Simulation summary

Crystal	Symmetry	System	Functional	Remark	ΔEf [eV]
tetragonal Sr₂Bi₂Ti₂OF₂	I4/mmm, No. 139	neutral V_F, fluorine chemical potential at its upper limit	r2SCAN meta-GGA	-	6.6
orthorhombic zirconium disilicide	Pnma, No. 62	neutral V_Zr, zirconium chemical potential at its upper limit	r2SCAN meta-GGA	-	4.8
monoclinic BaTm₆Ge₇O₂₄	P2₁/m, No. 11	neutral V_Ge, Wyckoff position 4f at (0.26, 0.67, 0.74), in the Ge-rich limit	r2SCAN meta-GGA	-	9.2
hexagonal Fe₃SnGe₂	P6/mmm, No. 191	neutral V_Ge, germanium chemical potential at its upper limit	r2SCAN meta-GGA	ends as Fe on Ge's site beside a vacancy of Fe	1.8
tetragonal RuNbO₄	I4₁md, No. 109	neutral V_O, Wyckoff position 8b (0, 0.2, 0.74), in the O-rich limit	r2SCAN meta-GGA	-	4.3
cubic PbTe₂	Pa-3, No. 205	neutral V_Te, tellurium chemical potential at its upper limit	r2SCAN+rVV10	-	0.7
monoclinic Ba₅Ta₂O₉(O₂)	C2/c, No. 15	neutral V_Ta, tantalum chemical potential at its upper limit	r2SCAN meta-GGA	-	14.3
tetragonal Mg₁₄CdZnO₁₆	P4/mmm, No. 123	neutral V_Zn, zinc chemical potential at its upper limit	r2SCAN meta-GGA	-	4.3
cubic MnRuRhSb	F-43m, No. 216	neutral V_Ru, ruthenium chemical potential at its upper limit	r2SCAN meta-GGA	-	-0.1
CuAu-ordered In₀.₅Ga₀.₅Sb	-	neutral V_Sb, antimony chemical potential at its upper limit	r2SCAN+rVV10	-	2.7
orthorhombic AsPO₅	P2₁2₁2₁, No. 19	neutral V_O, 4a site (0.09, 0.82, 0.04), O-rich conditions	r2SCAN meta-GGA	-	2.9
Ba4Zr3TiO12	I4mm	neutral O vacancy, site 2a at 0 0 0.51, O-rich	r2SCAN meta-GGA	-	6.1
rhombohedral MgZnSeS	R3m, No. 160	neutral V_Se, selenium chemical potential at its upper limit	r2SCAN meta-GGA	-	4.1
anatase titanium dioxide	I4₁/amd, No. 141	neutral V_O, oxygen chemical potential at its upper limit	r2SCAN meta-GGA	-	4.4
monoclinic Ba₂SrCu₃F₁₄	C2/c, No. 15	neutral V_Sr, strontium chemical potential at its upper limit	r2SCAN meta-GGA	-	11.8
tetragonal Ta₃Ga₂	P4/mbm, No. 127	neutral V_Ga, gallium chemical potential at its upper limit	r2SCAN meta-GGA	-	3.2
tetragonal Zn₂SnGeAs₄	I-4, No. 82	neutral V_As, arsenic chemical potential at its upper limit	r2SCAN meta-GGA	-	2.1
tetragonal Sr₄CaMn₂O₆S₂	P-4m2, No. 115	neutral V_Mn, manganese chemical potential at its upper limit	r2SCAN meta-GGA	-	3.4
YSc3O6	P21/m	neutral Sc vacancy, site 2e at 0.45 0.25 0.33, Sc-rich	r2SCAN meta-GGA	-	13.0
hexagonal BaTaSe₃	P6₃/mmc, No. 194	neutral V_Ta, tantalum chemical potential at its upper limit	r2SCAN+rVV10	-	1.2
brownmillerite Ca₂MnGaO₅	Ima2, No. 46	neutral V_Mn, manganese chemical potential at its upper limit	r2SCAN+U	-	4.3
Cu2HgSiSe4	Pmn21	neutral Hg vacancy, Hg-rich	r2SCAN meta-GGA	-	0.5
Nb3WIr4	Pmmm	neutral W vacancy, W-rich	r2SCAN meta-GGA	-	2.0
orthorhombic rhodium(III) oxide	Pbcn, No. 60	neutral V_O, O-rich growth conditions, 4c site at fractional coordinates (0, 0.55, 0.25)	r2SCAN meta-GGA	-	2.9
tetragonal LaRh₂Si₂	I4/mmm, No. 139	neutral V_Si, silicon chemical potential at its upper limit	r2SCAN meta-GGA	-	2.8
RhBi2	P21/c	neutral Rh vacancy, Rh-rich	r2SCAN meta-GGA	-	1.7
rhombohedral ordered Cd₀.₈Zn₀.₂S	R3m, No. 160	neutral V_S, 3a site (0, 0, 0.84), S-rich conditions	r2SCAN meta-GGA	-	2.8
MoNiP8	P-31c	neutral Ni vacancy, Ni-rich	r2SCAN meta-GGA	-	4.0
orthorhombic zirconium monogermanide	Pnma, No. 62	neutral V_Ge, germanium chemical potential at its upper limit	r2SCAN meta-GGA	-	2.5
orthorhombic Sr₂Si₅N₈	Pmn2₁, No. 31	neutral V_Si, Wyckoff position 4b (0.25, 0.67, 0.19), in the Si-rich limit	r2SCAN meta-GGA	-	9.4
tetragonal CuGaCl₄	P-42c, No. 112	neutral V_Cu, copper chemical potential at its upper limit	r2SCAN meta-GGA	-	0.1
CaBe2Ge2-type LaIr₂Si₂	-	neutral V_Si, Wyckoff position 2b (0.75, 0.25, 0.5), in the Si-rich limit	r2SCAN meta-GGA	-	2.3